[PET-OMAD-S (machine-learned potential)] Ba₄In₂Se₃Te₅ [P1, triclinic] (remark: doubtful: the cell and its end members may not have kept one structure): Ba₂InTe₄–Ba₂InSe₄ mixing energy (P21/m endmembers as reference) = 17.20 meV per atom